ωB97X-D3(BJ) gives gaseous Si(nPr)Cl⁺ (doublet, cation of: chloro(propyl)silicon) a Hirshfeld charge on Si of 0.59 e, a Hirshfeld charge on the propyl ligand of 0.35 e, a Hirshfeld charge on Cl of 0.07 e, a net Hirshfeld spin population at the Si site of 0.63, a Hirshfeld spin population on the propyl ligand of 0.26 and a net Hirshfeld spin population at the Cl site of 0.11.
ωB97X-D3(BJ) predicts that gaseous SiH3(NMe2) (name: (dimethylamino)silane) has a Hirshfeld charge on Si of 0.34 e, a lowest net charge from Hirshfeld population analysis on any single-atom H ligand of the central Si of -0.09 e, a maximum Hirshfeld charge q of an individual terminal H on the central Si atom of -0.08 e and a Hirshfeld charge of the dimethylamido group of -0.08 e.
ωB97X-D3(BJ) predicts that gaseous SiI(NMe2) (name: (dimethylamido)iodosilicon) has a Hirshfeld charge on Si of 0.19 e, a Hirshfeld charge on I of -0.14 e and a Hirshfeld charge of the dimethylamido group of -0.04 e.
ωB97X-D3(BJ) gives gaseous SiH2Br2⁻ (doublet, anion of: dibromosilane) a Hirshfeld charge on Si of 0.03 e, a Hirshfeld (stockholder) charge of each H atom of -0.11 e, a Hirshfeld (stockholder) charge of each Br atom of -0.41 e, a net Hirshfeld spin population at the Si site of 0.59, a Hirshfeld spin population on each H atom of 0.03 and a Hirshfeld spin population on each Br atom of 0.17.